{"formula": "Ir(111) with a quarter monolayer of O adsorbed at fcc hollows in a (2×2) pattern", "case": "C atom (bonded to 2 O and C) of intact adsorbed acetic acid, adsorbate coverage of 0.98 per nm²", "xc": "RPBE ΔSCF on r²SCAN+rVV10 geometries", "remark": "at best metastable, as a reacted form is lower", "core-level C 1s binding energy (from the Fermi level, calibrated to one measured line) [eV]": 287.51}
{"formula": "breakup of the free negative ion CH2FO⁻ into HCOF⁻ and H fragments", "case": "parent molecule: fluoromethoxy radical", "xc": "ωB97M-V//ωB97X-D3(BJ)", "remark": "not checked against measurements", "dissociation energy at 0 K [eV]": 3.51}
{"formula": "In-Ga-Zn oxide (amorphous, 1:1:2 metal atomic ratio)", "case": "O atom (bonded to 2 In and 2 Zn; 2.80 Å from the defect) at an O vacancy holding one H (charge +1; as H on metal; the missing O was bonded to 1 In and 3 Zn; nearest metals Zn at 1.8 Å, In at 2.1 Å, Zn at 2.3 Å, Zn at 2.5 Å and Zn at 3.6 Å)", "xc": "HSE06 on r²SCAN geometries", "remark": "such values missed their lab check; a learned potential made the glass", "quadrupole coupling C_Q of ¹⁷O [MHz]": -3.79}
{"formula": "gas-phase reaction WCl5(NH2) → WCl5 + NH2", "xc": "a collision-limit estimate on ωB97M(2)//PBE0-D3(BJ)", "remark": "not checked against measurements; spin-orbit coupling is treated only roughly", "log10 of an upper bound on the high-pressure rate constant in s⁻¹ (200 °C)": -6.8, "log10 of an upper bound on the high-pressure rate constant in s⁻¹ (300 °C)": -2.5, "log10 of an upper bound on the high-pressure rate constant in s⁻¹ (400 °C)": 0.6}
{"formula": "gaseous PH(CF3)", "case": "name: hydrido(trifluoromethyl)phosphorus", "xc": "binary-encounter-Bethe (BEB) theory on Hartree-Fock orbitals with an ωB97M-V threshold", "remark": "not checked against measurements", "total electron-impact ionization cross section at 100 eV [Å²]": 7.44, "total electron-impact ionization cross section at 200 eV [Å²]": 6.49, "total electron-impact ionization cross section at 500 eV [Å²]": 4.14, "total electron-impact ionization cross section at 1000 eV [Å²]": 2.60}
{"formula": "HfO2", "sg": "Pca21", "case": "interstitial H, charge 0, spin 1/2, about C1 symmetry, nucleus: H with 1 O at 1.05 Å and 3 Hf at 2.30 to 2.54 Å, part of the defect and with the most spin", "xc": "PBEsol on HSE06 geometries", "remark": "this charge is never the stable one; the electron may be partly the host's own", "isotropic ¹H hyperfine coupling a [MHz]": 63.6, "axial ¹H hyperfine coupling b (A∥ = a + 2b) [MHz]": 18.3, "net spin on the atom (in its Voronoi cell) [electrons]": 0.251}
{"formula": "bare wz-ZnO(10-10)", "case": "ligand transfer O* + SO2Cl2 → O-SO2Cl* + Cl*, which hands Cl to a top Zn atom (originally bonded to 3 O), lateral cell area of 1.34 nm²", "xc": "transition-state theory on HSE06-D3(BJ)//r²SCAN+rVV10", "remark": "not checked against measurements", "log10 of the rate of crossing the barrier in s⁻¹ (from the gas at 1 Torr, per free site, 150 °C)": 3.5, "log10 of the rate of crossing the barrier in s⁻¹ (from the gas at 1 Torr, per free site, 250 °C)": 2.9, "log10 of the rate of crossing the barrier in s⁻¹ (from the gas at 1 Torr, per free site, 350 °C)": 2.6, "log10 of the rate constant of crossing the barrier in s⁻¹ (from the adsorbed state, 150 °C)": 6.4, "log10 of the rate constant of crossing the barrier in s⁻¹ (from the adsorbed state, 250 °C)": 7.5, "log10 of the rate constant of crossing the barrier in s⁻¹ (from the adsorbed state, 350 °C)": 8.2}
{"formula": "antipolar Pbca polymorph of HfO2 with cerium on 12.5% of the metal sites (each cation plane normal to the polar phase's b axis filled before the adjacent one is started)", "case": "supercell of Hf28Ce4O64, σij = 0 for all components", "xc": "PBEsol", "remark": "not checked against measurements", "energy relative to the polar Pca21 phase [meV per formula unit]": -9.0}
{"formula": "bixbyite In2O3", "case": "(O_i + O_i) complex, lowest-energy configuration for each charge state", "xc": "HSE06", "remark": "not checked against measurements", "lowest principal value of the elastic dipole (positive if it expands the crystal) (charge 0) [eV]": 12.5, "middle principal value of the elastic dipole (positive if it expands the crystal) (charge 0) [eV]": 18.7, "highest principal value of the elastic dipole (positive if it expands the crystal) (charge 0) [eV]": 22.0}
{"formula": "α-cristobalite SiO2(101) surface with 4.9 single silanol groups per nm²", "case": "band of the Si-O stretch of OH bonded to Hf and Si (mixed with the motion of the slab's own bonds; one mode per cell) at the reacting site after the step O-H* + Hf(OMe)4 → O-Hf(OMe)3* + MeOH, lateral cell size 1.6 nm²", "xc": "rev-vdW-DF2", "remark": "not checked against measurements; the product may have lower forms", "infrared intensity (per cell, field normal to the surface) [km/mol]": 56}
{"formula": "the reaction Ru(EtCp)(dmpd)* → Ru(cyclo[C(CHCH3)CHCHCHCH])(dmpd)* + H* on Ru(0001) precovered with 3.8 NH per nm²", "case": "1.59 nm² cell, dmpd: 2,4-dimethylpentadienyl", "xc": "harmonic transition-state theory on optB88-vdW//rev-vdW-DF2", "remark": "the same calculation in rev-vdW-DF2 missed its lab check on clean surfaces' barriers; may be too fast, as any rise to the separated fragments isn't counted", "log10 of the forward rate constant in s⁻¹ (200 °C)": 6.7, "log10 of the forward rate constant in s⁻¹ (300 °C)": 7.9, "log10 of the forward rate constant in s⁻¹ (400 °C)": 8.7}
{"formula": "HfCp(NMe2)3 adsorbed on β-Si3N4(0001) with 6.0 OH and 6.0 NH per nm²", "case": "molecular adsorption, coverage 0.67 nm⁻²", "xc": "r²SCAN+rVV10", "remark": "the surface is metastable, as it has a lower form; at best metastable, as a reacted form is lower in r2SCAN+rVV10", "net Bader charge on the adsorbate [e]": 0.13, "vacuum level shift on adsorption [eV]": -1.24}